compound	symmetry	system	functional	remark	result
Ti2WMoTe8	#187	+1.6% uniaxial deformation along [1-100], cell otherwise fixed	optB88-vdW	-	near-Fermi-level density of states (DOS, window half-width ≈ 0.4 eV) 0.396 states/eV per atom
AuO2	#227	-	DFT (PBEsol)	doubtful	near-Fermi-level density of states (DOS, window half-width ≈ 0.4 eV) 0.912 states/eV per atom
In6GaSb7	R3m	-	DFT (PBE)	doubtful	near-Fermi-level density of states (DOS, window half-width ≈ 0.4 eV) 0.057 states/eV per atom
NbPt3SSe7	#6	-	PBE+D3(BJ)	-	near-Fermi-level density of states (DOS, window half-width ≈ 0.4 eV) 0.357 states/eV per atom
HfNb3O8	#71	-	DFT (PBE)	-	near-Fermi-level density of states (DOS, window half-width ≈ 0.4 eV) 0.552 states/eV per atom
Ti2NbN3	C2/m	+3.6% shear strain between [010] and [100]	revPBE	-	near-Fermi-level density of states (DOS, window half-width ≈ 0.4 eV) 0.421 states/eV per atom
WMo3	#12	ordered, space group Immm	TPSS	-	near-Fermi-level density of states (DOS, window half-width ≈ 0.4 eV) 0.596 states/eV per atom
TaW3Mo2N6	#156	(0001) plane strained biaxially by -0.8%	DFT (PBEsol)	-	near-Fermi-level density of states (DOS, window half-width ≈ 0.4 eV) 0.479 states/eV per atom; strain energy per atom 2.999 meV atom⁻¹; average of the two in-plane principal stresses (tension taken as positive) -5.789 GPa
CrTiCN	#47	applied [010]–[001] shear of +4.5%	r2SCAN meta-GGA	-	near-Fermi-level density of states (DOS, window half-width ≈ 0.4 eV) 0.073 states/eV per atom; largest single-site spin moment (m_max) 2.531 Bohr magnetons
Cu3O2Se	#187	2.5 GPa	PBE+D3	doubtful	near-Fermi-level density of states (DOS, window half-width ≈ 0.4 eV) 0.518 states/eV per atom
SnPbSi2Ge4	#6	-	DFT-LDA	-	near-Fermi-level density of states (DOS, window half-width ≈ 0.4 eV) 0.106 states/eV per atom
Sn	Pm-3m	-	DFT-LDA	-	near-Fermi-level density of states (DOS, window half-width ≈ 0.4 eV) 0.592 states/eV per atom
Si4GeC2Sn	#6	ordered, space group Pm, 57% unlike pairs	DFT (PBE)	-	near-Fermi-level density of states (DOS, window half-width ≈ 0.4 eV) 0.128 states/eV per atom; total energy with respect to the Pm configuration with 71% unlike-atom pairs 49.04 meV atom⁻¹
TiTaNbC3	#156	-	SCAN	-	near-Fermi-level density of states (DOS, window half-width ≈ 0.4 eV) 0.313 states/eV per atom
NbW3S4Se4	#6	ε_[010] = -0.75%, uniaxial	GFN1-xTB (tight binding)	-	near-Fermi-level density of states (DOS, window half-width ≈ 0.4 eV) 0.311 states/eV per atom; strain energy per atom 0.479 meV atom⁻¹; σ_uniaxial (tensile > 0) -1.157 GPa
PdNi6Cu2Sn3	#164	1.5 GPa	DFT (PBE)	-	near-Fermi-level density of states (DOS, window half-width ≈ 0.4 eV) 0.590 states/eV per atom
Hf4Co7Ge6	#229	(110) plane strained biaxially by -1.2%	DFT (PBE)	doubtful: the average over energy may be far from the value at the Fermi level itself, and can even change the other way	near-Fermi-level density of states (DOS, window half-width ≈ 0.4 eV) 0.435 states/eV per atom
Sc2Ta2Al3GaSi4	C2	-3% biaxial strain in the (001) plane, other dimensions held	r2SCAN meta-GGA	-	near-Fermi-level density of states (DOS, window half-width ≈ 0.4 eV) 0.578 states/eV per atom
W8CoNiSi2	#89	-	DFT-LDA	-	near-Fermi-level density of states (DOS, window half-width ≈ 0.4 eV) 0.562 states/eV per atom
B7N4P3	#160	-	DFT (PBEsol)	-	near-Fermi-level density of states (DOS, window half-width ≈ 0.4 eV) 0.045 states/eV per atom
NbWMo2S8	P-6m2	at 0.5 GPa	r2SCAN+rVV10+SOC	-	near-Fermi-level density of states (DOS, window half-width ≈ 0.4 eV) 0.182 states/eV per atom
Ti2NbMoS8	#12	(100) plane strained biaxially by +0.5%	DFT (PBE)	-	near-Fermi-level density of states (DOS, window half-width ≈ 0.4 eV) 0.473 states/eV per atom
Sr3CrN3	P63/m	-	r2SCAN meta-GGA	-	near-Fermi-level density of states (DOS, window half-width ≈ 0.4 eV) 0.213 states/eV per atom
RuCo2PdSi8	#123	-	DFT (PBE)	-	near-Fermi-level density of states (DOS, window half-width ≈ 0.4 eV) 0.330 states/eV per atom
WMo7Ir5Pt3	#6	ε_[001] = +1%, uniaxial	DFT (PBE)	-	near-Fermi-level density of states (DOS, window half-width ≈ 0.4 eV) 0.599 states/eV per atom
Y2CoGa8	#123	-	r2SCAN+SOC	-	near-Fermi-level density of states (DOS, window half-width ≈ 0.4 eV) 0.324 states/eV per atom
WReO6	#51	ε_[100] = +3%, uniaxial	DFT (PBEsol)	-	near-Fermi-level density of states (DOS, window half-width ≈ 0.4 eV) 0.137 states/eV per atom; σ_uniaxial (tensile > 0) 7.069 GPa
Hf5NbC2N4	#164	-	r2SCAN meta-GGA	-	near-Fermi-level density of states (DOS, window half-width ≈ 0.4 eV) 0.278 states/eV per atom
NiPtCo	P3m1	-	DFT (PBE)	not the ground state; doubtful	near-Fermi-level density of states (DOS, window half-width ≈ 0.4 eV) 1.270 states/eV per atom; largest single-site spin moment (m_max) 1.829 Bohr magnetons
W3ZrS4Se4	#187	(0001) plane strained biaxially by +1.2%	PBE+D3(BJ)	-	near-Fermi-level density of states (DOS, window half-width ≈ 0.4 eV) 0.204 states/eV per atom; strain energy per atom 3.322 meV atom⁻¹; average of the two in-plane principal stresses (tension taken as positive) 2.263 GPa
RuCoIrPtSi8	#25	-	DFT (PBEsol)	-	near-Fermi-level density of states (DOS, window half-width ≈ 0.4 eV) 0.320 states/eV per atom
NbZr3O8	#166	-	DFT (PBE)	doubtful	near-Fermi-level density of states (DOS, window half-width ≈ 0.4 eV) 0.320 states/eV per atom